Computed values

crystal, space group, case, functional, remark, substitution energy E_sub [eV]
KCN6O2, No. 2, "B_C defect, on 1 of 4 sublattice sites", HSE06, -, 0.28
LaIn2BiSe4, P2/m, "S substituting for Se (next to 2 Bi, 3 In and 1 La), 1 in 16", LDA, doubtful: it includes the strain energy of another functional's geometry, -0.08
Ge3Si, C2, "Ga substituting for Si (next to 3 Ge and 1 Si), 1 in 6", LDA, doubtful: it includes the strain energy of another functional's geometry, 0.37
tetragonal SrTiO3, I4/mcm, "W substituting for Ti, 1 in 8", LDA, doubtful: it includes the strain energy of another functional's geometry, 3.38
Hf2TaSnS8, P3m1, "Sb substituting for Hf (site 2 of 2), 1 in 8", r2SCAN+D3(BJ), -, 5.25
Pt6Ge3Si, C2/m, "Pd substituting for Pt (next to 3 Ge, 5 Pt and 2 Si), 1 in 18", r²SCAN, -, -0.08
zinc gallate, No. 74, "Mg_Zn defect, on 1 of 4 sublattice sites", r²SCAN, -, -3.03
Cd5Zn3S8, P3m1, "Ag substituting for Cd (site 2 of 5), 1 in 15", r2SCAN+D3(BJ)+SOC, -, 2.16
Ga2GeO5, No. 58, "Sn_Ga defect (6-fold site), on 1 of 8 sublattice sites", LDA, doubtful: it includes the strain energy of another functional's geometry, 2.27
Cs2Cd2AsBi, No. 99, "Ga_Cd defect, on 1 of 8 sublattice sites", MACE-MPA-0 (machine-learned potential), -, 0.13
V3Cu2, I4/mmm, "Zn substituting for Cu, 1 in 10", PBEsol, -, -0.10
PtHfSi, No. 62, "Sn_Pt defect, on 1 of 8 sublattice sites", r²SCAN, -, 4.15
C15 Cr2Nb, -, "As_Cr defect, on 1 of 16 sublattice sites", MACE-MPA-0 (machine-learned potential), -, -0.98
Al5Cr2Hf, No. 12, "Nb_Hf defect, on 1 of 4 sublattice sites", HSE06, "doubtful: the cells may be in different spin or electronic states, so their differences needn't come from the stated change", -10.73
Ga2AgSe4, No. 111, "In_Ag defect, on 1 of 4 sublattice sites", HSE06, doubtful: it includes the strain energy of another functional's geometry, -2.26
Al4NiPt3Sr2, No. 21, "La_Sr defect, on 1 of 6 sublattice sites", BEEF-vdW, doubtful: it includes the strain energy of another functional's geometry, -0.62
calcium orthostannate, No. 55, "Zr_Sn defect, on 1 of 4 sublattice sites", r2SCAN+D3(BJ)-ATM, -, -5.12
PbHgNaSb, No. 216, "Sn_Sb defect, on 1 of 8 sublattice sites", r²SCAN, doubtful, 0.57
In2BiSbTe4, P2/m, "P substituting for Te (next to 2 Bi, 3 In and 1 Sb), 1 in 16", MS1, doubtful: it includes the strain energy of another functional's geometry, 0.67
Sr2H3NO6, No. 189, "K_Sr defect, on 1 of 4 sublattice sites", r2SCAN+D4, -, 5.72
B11 AuTi, -, "Ge_Ti defect, on 1 of 16 sublattice sites", HSE06, -, 0.90
Ga6Cu4Y, No. 187, "Ge_Ga defect (12-fold site), on 1 of 18 sublattice sites", HSE06, -, 0.58
AgCu2PS4, Pmn21, "Mo substituting for P, 1 in 4", LDA, doubtful: it includes the strain energy of another functional's geometry, 0.07
In2Al3As2Sb3, Cm, "Si substituting for As (next to 1 Al and 3 In), 1 in 6", r²SCAN, doubtful, 1.76